DFT results

crystal	case	theory	remark	quadrupole coupling C_Q of ¹¹⁵In [MHz]
amorphous In-Zn-O with In:Zn = 5:1	In atom (bonded to 5 O; 3.78 Å from the defect) at an O vacancy (charge 0; the missing O was bonded to 3 In; nearest metals In at 1.6 Å, In at 1.9 Å, In at 2.1 Å, In at 3.6 Å and In at 3.6 Å)	LAK on r2SCAN geometries	such values missed their lab check, which had only other elements; a learned potential made the glass	229
amorphous In-Zn oxide (In:Zn = 2:1)	In atom (bonded to 5 O at 2.11 to 2.23 Å), defect-free, quenched sample 3	LAK on r2SCAN geometries	such values missed their lab check, which had only other elements; a learned potential made the glass	260
amorphous In-Ga oxide (In:Ga = 2:1)	In atom (bonded to 5 O at 2.03 to 2.19 Å), defect-free, quenched sample 4	LAK on r2SCAN geometries	such values missed their lab check, which had only other elements; a learned potential made the glass; the sign means little, as η is near 1	-323
amorphous indium gallium zinc oxide with an atomic ratio of In:Ga:Zn = 1:4:1	In atom (bonded to 6 O at 2.14 to 2.24 Å), defect-free, quenched sample 8	LAK on r2SCAN geometries	such values missed their lab check, which had only other elements; a learned potential made the glass	-120